First-principles data

Formula	Symmetry	System	Theory	Remark	Result
Ba₂P (barium phosphide)	Cmce, No. 64	Sr_Ba, substituted fraction x = 1/16	HSE	doubtful: the cells may differ in a second way, such as a distortion that only some of them made, so their differences needn't come from the stated change	D(E) averaged from about 0.4 eV below to about 0.4 eV above EF 0.427 states/eV per atom
Hf₃Si₂ (hafnium silicide)	P4/mbm, No. 127	Pt_Hf (4-fold site), substituted fraction x = 1/24	HSE	-	D(E) averaged from about 0.4 eV below to about 0.4 eV above EF 0.482 states/eV per atom
Mg-W-Rh compound Mg₂WRh₃	P4/mmm, No. 123	-	r2SCAN+rVV10	-	D(E) averaged from about 0.4 eV below to about 0.4 eV above EF 0.580 states/eV per atom
PdNi₂B (palladium nickel boride)	Cmcm, No. 63	Ga_B, substituted fraction x = 1/6	r²SCAN	-	D(E) averaged from about 0.4 eV below to about 0.4 eV above EF 0.729 states/eV per atom
Sc4TiAl3	P4/mmm	neutral Sc vacancy, 32-atom cell	HSE	-	D(E) averaged from about 0.4 eV below to about 0.4 eV above EF 0.429 states/eV per atom; DOS spin polarization near EF -3.52 %; net spin magnetization integrated over the cell 12.82 μ_B; maximum local spin moment 1.979 μ_B
Na₃HgF₆ (sodium mercury fluoride)	R3, No. 146	Au_Hg, substituted fraction x = 1/4	vdW-DF3-opt1	doubtful: the average over energy may be far from the value at the Fermi level itself, and can even change the other way	D(E) averaged from about 0.4 eV below to about 0.4 eV above EF 0.506 states/eV per atom
La2Ni3AuAs4	P-4m2	neutral Au vacancy, 40-atom cell	HSE	-	D(E) averaged from about 0.4 eV below to about 0.4 eV above EF 0.309 states/eV per atom
La₂Cr₄Si₃GeC₂	I4mm, No. 107	-	HSE	-	D(E) averaged from about 0.4 eV below to about 0.4 eV above EF 0.351 states/eV per atom; DOS spin polarization near EF -1.28 %; maximum local spin moment 1.882 μ_B
Sc₆IrSb₂ (scandium iridium antimonide)	P31m, No. 157	v_Sc (q = 0) (12-fold site), 27-atom host supercell	HSE	-	D(E) averaged from about 0.4 eV below to about 0.4 eV above EF 0.630 states/eV per atom
PdNi₃GeSi₃	Pm, No. 6	v_Pd (q = 0), 32-atom host supercell	r2SCAN+SOC	-	D(E) averaged from about 0.4 eV below to about 0.4 eV above EF 0.295 states/eV per atom
YbCuSb	P63/mmc	Ag substituting for Cu, 1 in 8	DFT-LDA	doubtful	D(E) averaged from about 0.4 eV below to about 0.4 eV above EF 0.096 states/eV per atom
Hf₂NbSb (hafnium niobium antimonide)	P4/mmm, No. 123	Ta_Nb, substituted fraction x = 1/8	r2SCAN+SOC	-	D(E) averaged from about 0.4 eV below to about 0.4 eV above EF 0.624 states/eV per atom